When the band of the bend of CH bonded to two C and Ru (the 2nd highest in wavenumber of 5 such; one mode per cell) at the reacting site after the step O-H* + RuCp2 → O-Ru(C5H5)* + CpH on (101)-oriented alpha-cristobalite SiO2 with 4.9 Q3 Si-OH surface sites per nm² (1.6 nm² cell) is calculated with PBEsol (remark: such values missed their lab check in r2SCAN+rVV10; the product may have lower forms), the harmonic frequency is 1212 1/cm.
When a peroxide-type STH defect (q = +2) in a-InGaZnO4 (3 K/ps quench) (on atoms within a few Å of an O site at the top of the valence band, originally bonded to Ga at 1.86 Å, Zn at 1.88 Å, In at 2.10 Å, Zn at 2.15 Å, Fermi level at the conduction band minimum, against the perfect film) is calculated with HSE06 (remark: a learned potential made the glass; not checked against measurements, and a related check on crystals missed; one site in one model), the defect formation energy E^f[X^q] for q = +2 is 3.07 eV.